Simulation summary

* single bromine atom substituted into the molybdenum lattice 3.0 Å beneath the (100) face: RPBE on rescaled rev-vdW-DF2 geometries (remark: the same calculation in rev-vdW-DF2 missed its lab check on pure metals) formation energy of substitutional Br on the Mo site relative to HBr(g) − 1/2 H₂(g) and Mo(s) 3.92 eV, E_seg (vs. equivalent site 4.6 Å deep, negative when this site is preferred) -0.70 eV
* one In atom replacing one Si atom 1.5 Å under the Si-terminated (111) face of CoSi₂: r2SCAN+rVV10 on rescaled rev-vdW-DF2 geometries (remark: the same calculation in rev-vdW-DF2 missed its lab check on pure metals; the thin clean slab is slightly more stable with its upper planes slid; metastable, as the impurity lies lower away from the site) substitutional incorporation energy (In source: gaseous InH₃ minus 3/2 H₂, Si sink: crystalline Si) 0.27 eV, E_seg (vs. equivalent site 6.1 Å deep, negative when this site is preferred) 0.18 eV
* copper in place of an ruthenium atom in amorphous Ru₄₆W₂₈N₂₆, averaged over the different sites: r2SCAN (remark: not checked against measurements; a learned potential made the glass; only 2 sites gave a value) energy of substitution with Cu and Ru chemical potentials taken from the bulk elements 0.46 eV
* single arsenic atom substituted into the tungsten lattice 2.2 Å beneath the (110) face: rev-vdW-DF2 (remark: this method missed its lab check on pure metals) substitutional incorporation energy (As source: gaseous AsH₃ minus 3/2 H₂, W sink: crystalline W) 1.01 eV, E_seg (vs. equivalent site 4.4 Å deep, negative when this site is preferred) 0.22 eV
* W_Al in RuAl(110) (Al/Ru-terminated, site depth 2.1 Å): BEEF-vdW on rescaled rev-vdW-DF2 geometries (remark: the same calculation in rev-vdW-DF2 missed its lab check on pure metals) substitution energy of W for Al relative to bulk W and bulk Al 0.37 eV, E_seg (vs. equivalent site 4.2 Å deep, negative when this site is preferred) -0.02 eV
* one Ti atom replacing one Si atom 4.6 Å under the Si-terminated (111) face of NiSi₂: r2SCAN+rVV10 on rescaled rev-vdW-DF2 geometries (remark: the same calculation in rev-vdW-DF2 missed its lab check on pure metals) substitution energy of Ti for Si relative to bulk Ti and bulk Si -0.47 eV
* B in place of one Ir atom in the top plane of the stepped Ir(211) surface, B relaxes off the site: RPBE on rescaled rev-vdW-DF2 geometries (remark: the same calculation in rev-vdW-DF2 missed its lab check on pure metals) substitutional incorporation energy (B source: gaseous BH₃ minus 3/2 H₂, Ir sink: crystalline Ir) -1.22 eV, E_seg (vs. equivalent site 4.6 Å deep, negative when this site is preferred) -1.89 eV
* Mg in place of one Si atom 0.6 Å below the Si-terminated C54-TiSi2(111) surface, axes a < b < c, Mg relaxes off the site: RPBE on rescaled rev-vdW-DF2 geometries (remark: the same calculation in rev-vdW-DF2 missed its lab check on pure metals; the clean surface is partly reconstructed) substitution energy of Mg for Si relative to bulk Mg and bulk Si 0.74 eV, E_seg (vs. equivalent site 4.4 Å deep, negative when this site is preferred) -0.62 eV